DFT results

Task: estimate the r2SCAN+U result for CuVO3 [R3c].
Answer: total magnetic moment per atom 0.00 μB/atom

Q: What does r2SCAN+rVV10 give for YPdSi2 [Cmcm]?
A: The total magnetic moment per atom is 0.00 μB/atom.

Q: What does r2SCAN+rVV10 give for Ag1 B3 Re2 [P-3m1, no. 164]?
A: The total magnetic moment per atom is 0.00 μB/atom.

Q: What does r2SCAN+rVV10 give for As1 Rh4 Sc3 Te3 Ti1 [P-42m, no. 111]?
A: The total magnetic moment per atom is 0.00 μB/atom.